First-principles data

formula & symmetry & case & experiment & theory & remark & formation energy [eV/atom] \\
\hline
Rb$_2$Ca$_2$AsSb & P4mm, #99 & - & - & MACE-MPA-0 (machine-learned potential) & - & -0.83 \\
Hf5Ge3 & P63/mcm & - & - & PET-OMat-S (machine-learned potential) & - & -0.66 \\
Cs$_2$PdAgF$_6$ & Fm$\bar{3}$m, #225 & - & - & PET-MAD-S 1.6 (machine-learned potential) & - & -2.16 \\
KZnSb & P6$_3$mc, #186 & - & - & DFT (LDA) & - & -0.29 \\
tetragonal ordered MnGa$_{0.5}$Al$_{0.5}$In & P4mm, No. 99 & - & - & MACE-MPA-0 (machine-learned potential) & not the ground state & 0.02 \\
Ta$_2$WC$_3$ & P$\bar{3}$m1, #164 & - & - & DFT-r2SCAN & doubtful: it includes the strain energy of another functional's geometry & -0.41 \\
titanium difluoride & Fm$\bar{3}$m, #225 & - & - & revPBE & doubtful: it includes the strain energy of another functional's geometry & -2.54 \\
TaSiC$_2$ & R3m, #160 & - & - & WC & doubtful: it includes the strain energy of another functional's geometry & 0.07 \\
Mo$_3$Co$_2$Ni & Cmmm, #65 & - & - & DFT-PBEsol & - & -0.01 \\
scandium aluminate & R$\bar{3}$c, #167 & - & - & DFT-r2SCAN & - & -3.48 \\
rutile-type ZrO2 & P42/mnm & - & ZrO2 (monoclinic, P21/c): formation enthalpy -1101 kJ/mol & TPSS & doubtful: it includes the strain energy of another functional's geometry & -3.45 \\
MgAg$_2$ & Fd$\bar{3}$m, #227 & - & - & DFT-r2SCAN & - & -0.05 \\
ordered Ta$_{0.5}$Nb$_{0.5}$P & P3m1, #156 & - & - & DFT-PBEsol & doubtful: it includes the strain energy of another functional's geometry & -0.14 \\
B82 Ni$_2$In & - & - & - & DFT (LDA) & - & -0.08 \\
Na$_2$Mn$_4$Zn$_2$O$_7$ & P4$_2$/mnm, #136 & - & - & PBE+U & - & -1.79 \\
TaVO$_4$ & Cmmm, #65 & - & - & DFT-PBEsol & doubtful: it includes the strain energy of another functional's geometry & -2.59 \\
CrFePbO$_5$ & C2/m, #12 & - & - & PBE+U & - & -1.64 \\
Al$_4$P$_2$AsSb & R3m, #160 & - & - & MACE-MPA-0 (machine-learned potential) & - & -0.43 \\
Mn$_3$Fe$_3$GaBi & P$\bar{6}$m2, #187 & - & - & DFT-PBE & - & 0.20 \\
Mn8PdSi2Sb4 & I-42m & - & - & DFT-PBE & - & -0.11 \\
Mg$_4$S$_2$SeTe & Imma, #74 & Imma-type order, 62% pairs of dissimilar atoms & - & LAK & doubtful: it includes the strain energy of another functional's geometry & -1.26 \\
InLuO$_3$ & R32, #155 & - & - & DFT-r2SCAN & doubtful: it includes the strain energy of another functional's geometry & -2.79 \\
CuZnO$_2$ & P$\bar{4}$m2, #115 & - & - & DFT-PBE & - & -0.88 \\
ordered Ta$_{1.5}$Nb$_{1.5}$Ge & R32, #155 & - & - & DFT (LDA) & doubtful: it includes the strain energy of another functional's geometry & -0.26 \\
TiSnS$_4$ & P$\bar{3}$m1, #164 & - & - & rev-vdW-DF2 & - & -0.97 \\
CoAg & P$\bar{6}$m2, #187 & - & - & MACE-MPA-0 (machine-learned potential) & - & 0.45 \\
CdZnSn$_2$O$_6$ & R3, #146 & - & - & DFT-PBEsol & - & -1.54 \\
yttrium scandate & R32, #155 & - & - & DFT (LDA) & - & -4.07 \\
AsNbS$_4$ & I$\bar{4}$, #82 & - & - & MACE-MPA-0 (machine-learned potential) & - & -0.33 \\
NiCoAl$_5$ & R3m, #160 & - & - & PET-OMat-S (machine-learned potential) & - & -0.20 \\
MnPdNi$_6$ & P4/mmm, #123 & - & - & DFT (LDA) & doubtful & 0.03 \\
In5Al3P8 & R3m & R3m order with 25% unlike pairs & - & DFT-PBEsol & - & -0.32 \\